First-principles data

crystal; space group; system; theory; result
TaNbP2; C2; hafnium at the tantalum position (HfTa) (site 2 of 2), 1 out of 9; r2SCAN; "length of lattice vector a 4.719 angstrom; length of lattice vector b 11.47 angstrom; cell parameter along the c axis 7.462 angstrom; ⟨d⟩ from the doped site to its 6 NNs 2.576 angstrom; atomic volume change ΔΩ/Ω0 0.581 %"
K2Al2O3F2; C2/m; phosphorus at the oxygen position (PO) (4-fold site), 1 out of 12; HSE06; "length of lattice vector a 11.54 angstrom; length of lattice vector b 8.380 angstrom; cell parameter along the c axis 6.264 angstrom; ⟨d⟩ from the doped site to its 2 NNs 2.300 angstrom; atomic volume change ΔΩ/Ω0 6.502 %"
Au4InSnSb2; I4/mmm; silver at the gold position (AgAu) (next to 2 In, 2 Sb and 2 Sn), 1 out of 16; r2SCAN; "length of lattice vector a 5.680 angstrom; cell parameter along the c axis 11.47 angstrom; ⟨d⟩ from the doped site to its 6 NNs 2.894 angstrom; atomic volume change ΔΩ/Ω0 0.159 %"
Cr3AgO8; P-1; molybdenum at the chromium position (MoCr) (6-fold site), 1 out of 9; HSE06; "length of lattice vector a 5.118 angstrom; length of lattice vector b 5.120 angstrom; cell parameter along the c axis 7.295 angstrom; ⟨d⟩ from the doped site to its 6 NNs 2.004 angstrom; atomic volume change ΔΩ/Ω0 2.604 %"